DFT results

Q: What does r2SCAN with semicore states give for an O atom (bonded to 1 Ga and 2 Zn at 1.83 to 1.92 Å) in a-GaZnO (Ga:Zn = 1:1) (sample 7, generated by quenching, no defect introduced) (remark: such values missed their lab check; a learned potential made the glass)?
A: The ¹⁷O quadrupolar coupling constant C_Q is 5.20 MHz.

Task: estimate the DFT (r2SCAN) result for an O atom (bonded to 2 In and 2 Zn; 3.94 Å from the defect) at an O vacancy holding two H (charge +2; as one H on metal and a hydroxyl; the missing O was bonded to 4 In; nearest metals In at 2.2 Å, In at 2.2 Å, In at 2.5 Å, Zn at 3.0 Å and In at 3.1 Å) in amorphous In-Ga-Zn oxide (In:Ga:Zn = 2:1:3) (remark: such values missed their lab check; a learned potential made the glass; includes a lasting rearrangement of the glass).
Answer: ¹⁷O quadrupolar coupling constant C_Q 1.97 MHz and asymmetry parameter η of the electric field gradient tensor 0.58

Q: What does HSE06 on r2SCAN geometries give for an O atom (bonded to 3 Ga; 3.78 Å from the defect) at an O vacancy (charge +2; the missing O was bonded to 2 Ga and 1 Zn; nearest metals Ga at 2.0 Å, Ga at 2.1 Å, Zn at 2.5 Å, Ga at 3.6 Å and Zn at 3.7 Å) in a-GaZnO (Ga:Zn = 5:1) (remark: such values missed their lab check; a learned potential made the glass)?
A: The ¹⁷O quadrupolar coupling constant C_Q is 6.10 MHz.

Task: estimate the DFT (r2SCAN) result for an O atom (bonded to 2 In, 1 Ga and 1 Zn; 2.95 Å from the defect) at an O vacancy with one H 2.7 Å away (charge -1; as H on metal; the missing O was bonded to 1 Ga and 2 Zn; the metals nearest to the vacant site are Ga at 1.4 Å, Zn at 1.8 Å, Ga at 2.9 Å, Zn at 3.4 Å and Ga at 3.7 Å) in low-density amorphous InGaZnO₄ (5.53 g/cm³) (remark: such values missed their lab check; a learned potential made the glass; metals trap two of the electrons, and in HSE06 such forms are almost never as stable as charge +1; the sign means little, as η is near 1).
Answer: ¹⁷O quadrupolar coupling constant C_Q 3.55 MHz and asymmetry parameter η of the electric field gradient tensor 1

Q: What does LAK on r2SCAN geometries give for an O atom (bonded to 2 In, 1 Ga and 1 Zn; 3.69 Å from the defect) at interstitial H (charge +1; as a hydroxyl; nearest metals Zn at 2.5 Å, Zn at 2.6 Å, In at 2.8 Å, In at 2.8 Å and In at 3.2 Å) in amorphous phase of In-Ga-Zn-O with 2:1:2 cation stoichiometry (remark: such values missed their lab check; a learned potential made the glass; includes a lasting rearrangement of the glass; the sign means little, as η is near 1)?
A: The ¹⁷O quadrupolar coupling constant C_Q is 2.00 MHz.

Task: estimate the DFT (r2SCAN) result for an O atom (bonded to 4 In; 2.99 Å from the defect) at interstitial H (charge +1; as a hydroxyl; nearest metals In at 2.4 Å, In at 2.6 Å, Ga at 2.8 Å, In at 2.8 Å and In at 3.0 Å) in a-InGaO (In:Ga = 3:1) (remark: such values missed their lab check; a learned potential made the glass; includes a lasting rearrangement of the glass).
Answer: ¹⁷O quadrupolar coupling constant C_Q 1.89 MHz and asymmetry parameter η of the electric field gradient tensor 0.34

Task: estimate the r2SCAN with semicore states result for an O atom (bonded to 2 In and 1 Ga at 1.82 to 2.11 Å) in a-InGaO (In:Ga = 1:1) (sample 7, generated by quenching, no defect introduced) (remark: such values missed their lab check; a learned potential made the glass).
Answer: ¹⁷O quadrupolar coupling constant C_Q 5.67 MHz

Q: What does r2SCAN with semicore states give for an O atom (bonded to 3 Zn at 1.86 to 1.90 Å) in a-InZnO (In:Zn = 1:2) (sample 6, generated by quenching, no defect introduced) (remark: such values missed their lab check; a learned potential made the glass; the sign means little, as η is near 1)?
A: The ¹⁷O quadrupolar coupling constant C_Q is -2.96 MHz.

Task: estimate the DFT (r2SCAN) result for an O atom (bonded to 3 In; 3.89 Å from the defect) at an O vacancy with one H 3.1 Å away (charge -1; as H on metal; the missing O was bonded to 1 Ga and 2 Zn; the metals nearest to the vacant site are Zn at 1.6 Å, Ga at 1.6 Å, Zn at 2.2 Å, Zn at 2.6 Å and In at 3.3 Å) in amorphous In-Ga-Zn oxide (In:Ga:Zn = 2:1:1) (remark: such values missed their lab check; a learned potential made the glass; the structure isn't a minimum in HSE06; it may ionize in a larger cell; metals trap two of the electrons, and in HSE06 such forms are almost never as stable as charge +1).
Answer: ¹⁷O quadrupolar coupling constant C_Q 5.41 MHz and asymmetry parameter η of the electric field gradient tensor 0.45

Q: What does DFT (r2SCAN) give for an O atom (bonded to 2 In and 1 Ga; to 3 In without the defect; 3.18 Å from the defect) at interstitial H (charge -1; as a hydroxyl; nearest metals In at 2.8 Å, In at 2.8 Å, In at 3.0 Å, In at 3.0 Å and In at 3.2 Å) in a-InGaO (In:Ga = 2:1) (remark: such values missed their lab check; a learned potential made the glass; metals trap two of the electrons, and in HSE06 such forms are almost never as stable as charge +1; includes a lasting rearrangement of the glass)?
A: The ¹⁷O quadrupolar coupling constant C_Q is 3.81 MHz and the asymmetry parameter η of the electric field gradient tensor is 0.10.

Q: What does r2SCAN with semicore states give for an O atom (bonded to 1 In and 2 Zn at 1.94 to 2.04 Å) in amorphous In-Zn oxide (In:Zn = 1:1) (defect-free, quenched sample 7) (remark: such values missed their lab check; a learned potential made the glass)?
A: The ¹⁷O quadrupolar coupling constant C_Q is 4.82 MHz.

Task: estimate the DFT (r2SCAN) result for an O atom (bonded to 1 In, 1 Ga and 2 Zn; 3.30 Å from the defect) at an O vacancy holding one H (charge -1; as H on metal; the missing O was bonded to 2 In, 1 Ga and 1 Zn; nearest metals Zn at 1.8 Å, Ga at 2.0 Å, In at 2.2 Å, In at 2.6 Å and In at 3.3 Å) in amorphous In-Ga-Zn oxide (In:Ga:Zn = 3:2:1) (remark: such values missed their lab check; a learned potential made the glass; it may ionize in a larger cell; metals trap two of the electrons, and in HSE06 such forms are almost never as stable as charge +1; includes a lasting rearrangement of the glass).
Answer: ¹⁷O quadrupolar coupling constant C_Q 2.17 MHz and asymmetry parameter η of the electric field gradient tensor 0.40

Q: What does HSE06 on r2SCAN geometries give for an O atom (bonded to 2 Ga and 1 Zn; 3.53 Å from the defect) at interstitial H (charge -1; as H on metal; nearest metals Ga at 1.6 Å, Zn at 1.8 Å, Zn at 3.0 Å, Ga at 3.4 Å and Ga at 3.4 Å) in a-GaZnO (Ga:Zn = 2:1) (remark: such values missed their lab check; a learned potential made the glass; usually not the lowest form at this charge)?
A: The ¹⁷O quadrupolar coupling constant C_Q is 5.84 MHz.

Task: estimate the LAK on r2SCAN geometries result for an O atom (bonded to 3 In at 2.07 to 2.16 Å) in a-InZnO (In:Zn = 2:1) (sample 8, generated by quenching, no defect introduced) (remark: such values missed their lab check; a learned potential made the glass).
Answer: ¹⁷O quadrupolar coupling constant C_Q 3.37 MHz

Q: What does LAK on r2SCAN geometries give for an O atom (bonded to 1 Ga and 2 Zn; 2.82 Å from the defect) at an O vacancy (charge +2; the missing O was bonded to 2 Ga and 1 Zn; nearest metals Ga at 2.0 Å, Zn at 2.5 Å, Zn at 3.1 Å, Ga at 3.2 Å and Zn at 3.4 Å) in amorphous phase of In-Ga-Zn-O with 1:3:6 cation stoichiometry (remark: such values missed their lab check; a learned potential made the glass; includes a lasting rearrangement of the glass)?
A: The ¹⁷O quadrupolar coupling constant C_Q is 4.89 MHz.

Q: What does HSE06 on r2SCAN geometries give for an O atom (bonded to 4 In; 3.46 Å from the defect) at interstitial H (charge +1; as a hydroxyl; nearest metals In at 2.6 Å, In at 2.8 Å, In at 2.9 Å, In at 2.9 Å and In at 3.1 Å) in a-InZnO (In:Zn = 5:1) (remark: such values missed their lab check; a learned potential made the glass)?
A: The ¹⁷O quadrupolar coupling constant C_Q is -3.62 MHz.